Simulation summary

compound  symmetry  case  method  density of states within about 0.2 eV of the Fermi level [states/eV per atom]
intermetallic V5Ru2 (100) surface  C2/m  13.9 Å thick film  DFT (r2SCAN)  0.872